First-principles data

Calculations on an O atom (bonded to 2 In and 1 Ga; 2.53 Å from the defect) at an O vacancy holding one H (charge -1; as H on metal; the missing O was bonded to 1 In and 2 Ga; nearest metals Ga at 1.6 Å, In at 2.1 Å, Ga at 2.5 Å, Zn at 3.4 Å and In at 3.5 Å) in reduced-density amorphous InGaZnO4 (ρ = 5.53 g cm⁻³) with LAK on r2SCAN geometries (remark: such values missed their lab check; a learned potential made the glass; metals trap two of the electrons, and in HSE06 such forms are almost never as stable as charge +1; includes a lasting rearrangement of the glass) yield a ¹⁷O quadrupolar coupling constant C_Q of 3.48 MHz.